First-principles data

With DFT (PBEsol), we obtain for hexagonal MoZnN2 [#194] (remark: without LO-TO splitting) a highest optical phonon frequency at Γ of 726 1/cm.
With hybrid DFT (HSE06), we obtain for tetragonal In2Ni2LaB [#123] (remark: without LO-TO splitting) a highest optical phonon frequency at Γ of 383 1/cm.
Calculations on tetragonal NiK2Sr2O2S2 [#139] with DFT (PBEsol) (remark: without LO-TO splitting) yield a highest optical phonon frequency at Γ of 401 1/cm.
With DFT (r2SCAN), we obtain for orthorhombic WLaO4 [#65] (remark: without LO-TO splitting) a highest optical phonon frequency at Γ of 801 1/cm.